DFT results

[rev-vdW-DF2] 5-layer stack of MoS2 in AbA CaC BcB CbC BcB stacking, stacking order: bottom → top, anions: uppercase (remark: not checked against measurements): valence band edge referenced to the upper vacuum level = -5.496 eV, E_CBM − E_vac (top side) = -4.584 eV
[DD-RSH-CAM] 3C-CSi (F-43m), substitutional gallium impurity at the carbon site (remark: this method missed its lab check on levels): zero-phonon line (ZPL) for hole capture at q = -1 = 1.84 eV, lattice relaxation energy for hole capture by the -1 charge state = 0.37 eV, mean phonon energy ħω for hole capture at q = -1 = 79 meV, lower limit of the Huang-Rhys parameter for hole capture at q = -1 = 4.6, classical activation barrier to radiationless hole capture at a centre of charge -1 = 1.48 eV, Eem (radiative h⁺ capture, initial charge -1) = 1.47 eV
[r2SCAN+rVV10] AlMe2Cl adsorbed on Si(100)-(2×1), with one Cl on each dimer atom, coverage 0.85 per nm², intact (remark: at best metastable, as a reacted form is lower in r2SCAN+rVV10): E_def(surface) = 0.02 eV, energy cost of distorting the adsorbate from its free geometry to its adsorbed geometry = 0.03 eV, adsorbate-surface interaction energy E_int at the adsorbed geometry = -0.44 eV, nonlocal dispersion contribution to the adsorption energy = -0.24 eV
[r2SCAN] N on O's site in amorphous In-Zn oxide (In:Zn = 2:1), at an O site originally bonded to In at 2.09 Å, In at 2.22 Å, In at 2.25 Å, Zn at 2.47 Å, Fermi level at the conduction band minimum, against ½N2 and ½O2 (remark: a learned potential made the glass; not checked against measurements, and a related check on crystals missed; one site in one model): E_form, charge state +1 = 3.75 eV